Computed values

When N on C's site near the interface of nitrided SiO2 on the polar faces of 4H-SiC (3.8 Å into the 4H-SiC from interface 1, the Si face, (0001), of 4H-SiC against nitrided SiO2) is calculated with TASK (remark: one site in one model; the same calculation in HSE06 missed its lab check), the Et − Ev (+1/-1), 4H-SiC is 2.93 eV.